Computed values

compound	space group	theory	theoretical band gap E$_{g}$ [eV]	experiment
Fe$_{3}$Sn$_{4}$	C2/m, monoclinic	r2SCAN meta-GGA	0.00	-
GeNi$_{8}$Si$_{2}$	Immm, orthorhombic	r2SCAN meta-GGA	0.00	-
Ag$_{2}$CuS$_{4}$Sb	I$\bar{4}$2m, tetragonal	HSE06 hybrid DFT	0.69	-
cubic Y2O3	Ia-3	HSE06 hybrid DFT	5.65	band gap = 5.6 eV (approximate value)